Computed values

formula, theory, remark, "Φm,eff [eV]"
"crystalline Ta3Ti on a-ZrO2, interfacial oxygen 4.5 nm⁻²", r2SCAN, a learned potential made the glass; this method failed its lab check, 3.582
"crystalline TiVN2 on a-HfSiO4, interfacial oxygen 4.5 nm⁻²", r2SCAN, a learned potential made the glass; this method failed its lab check, 5.780